Calculated properties

When interstitial O near the interface of SiO2 on 4H-SiC(11-20) (0.0 Å into the amorphous SiO2 from interface 1, bonded to 3 Si at charge +2, bonded to 2 Si at charge -2) is calculated with HISS (remark: one site in one model; the defect moves or rebonds away from this site; the same calculation in HSE06 missed its lab check), the (0/-2) charge transition level above the VBM of 4H-SiC is 3.18 eV.